Formula; Space group; System; Functional; Volume [Å^3/atom]
Mn5Fe intermetallic; P-62m; -; DFT-r2SCAN; 10
niobium vanadium oxide (NbVO5); Pmn2_1; +2.4% biaxial strain in the (001) plane; DFT-PBEsol; 13
scandium indium gallium nitride (ScInGaN3); P3m1; at 6 GPa; DFT-r2SCAN; 11
Tl3TeBr; C2/m; -3% biaxial strain in the (100) plane; DFT-PBEsol; 34
platinum aluminum silicide (PtAl4Si); P4/mmm; -; DFT-r2SCAN; 17
MoV5 intermetallic; Cmmm; -; DFT-PBEsol; 13
FrLiS; Cmcm; -; r2SCAN+rVV10; 35
Mg4NbPN6; Cm; -; optPBE-vdW; 12